At the DFT-r2SCAN level, Sc₅Ni₄Ga [P4/mmm, No. 123] shows a bulk modulus of 109 GPa.
At the r²SCAN+U level, CuNiCoO₄ [C2/m, No. 12] shows a quadrupole coupling size (Ni) of 5.79 MHz and a highest NQR line (Ni) of 3.11 MHz.
According to DFT-r2SCAN, Hf₂Co₃Ir [R-3m, No. 166] has a sizes of spin moments (with spin-orbit coupling, Hf) of 0.17 μB, a sizes of spin moments (with spin-orbit coupling, Co) of 1.64 μB and a net spin moment (with spin-orbit coupling) of 4.03 μB per formula unit.
According to r²SCAN+rVV10, BaHfSe₃ [C222₁, No. 20] has a mean Bader charge (Ba) of 1.55 e, a mean Bader charge (Hf) of 2.02 e and a mean Bader charge (Se) of -1.19 e.
According to DFT-r2SCAN, La2Cu4Zn3Ga [P-4m2] has a reflectance (450 nm) of 57 %, a reflectance (550 nm) of 66 %, a reflectance (633 nm) of 69 % and a reflectance (650 nm) of 70 %.
According to r²SCAN+U, BaZnWF₇ [P2₁/c, No. 14] has a nearest neighbours (Zn–F) of 1.92 Å, a nearest neighbours (W–F) of 2.04 Å and a nearest neighbours (Ba–F) of 2.64 Å.
According to DFT-r2SCAN, Nb₂FeNi₉ [P4/mmm, No. 123] has a magnetic moment of 0.40 μB per atom.
According to r²SCAN+rVV10, Sn₂SeBrCl [P2/c, No. 13] has a nearest neighbours (Sn–Cl) of 2.63 Å, a nearest neighbours (Sn–Se) of 2.74 Å and a nearest neighbours (Sn–Br) of 3.15 Å.
According to DFT-r2SCAN, YRh2PdB [P4/mmm] has a resistivity times mean free path along worst axis of 132 ×10⁻¹⁶ Ω m².
At the DFT-r2SCAN level, ThCd3 [P63/mmc] shows a volume of 24.9 Å³ per atom.
According to r²SCAN+rVV10, C26H34O8 [P1] has a hole mass (at 11° from the normal to the bc plane) of 16 m_e and a hole mass (at 9° from b) of 30 m_e.
According to DFT-r2SCAN, Ba2MgAl3Sn4 [P-4m2] has an absorption of a small sphere in water (400 to 700 nm) of 11 μm²/μm³ and an absorption of a small sphere in water (700 to 1350 nm) of 5.7 μm²/μm³.
At the DFT-r2SCAN level, Sc4Zr2Ge3C3 [C2/c] shows a volume of 16.7 Å³ per atom.
At the r²SCAN+rVV10 shifted to the HSE06 gap level, C₆H₁₆N₂O₆P₂Pb [C2/c, No. 15] shows a refractive index at 589 nm (perpendicular to the ab plane) of 1.70, a refractive index at 589 nm (along b) of 1.73 and a refractive index at 589 nm (along a) of 1.74.
At the r²SCAN+rVV10 level, Rb₃PrTb₂Te₆ [C2/m, No. 12] (remark: 4f levels left out) shows an energy above hull of 2 meV/atom, a density of 5.43 g/cm³ and a formation energy with spin-orbit coupling of -1.646 eV/atom.
At the r²SCAN+rVV10 level, La6Sb5S [C2/m] shows a plasma frequency of 2.59 eV, a rms Fermi velocity of 6.11 ×10⁵ m/s, a resistivity times mean free path of 45.0 ×10⁻¹⁶ Ω m², a lowest plasma frequency of 2.49 eV, a highest plasma frequency of 2.72 eV and a resistivity times mean free path along best axis of 41.3 ×10⁻¹⁶ Ω m².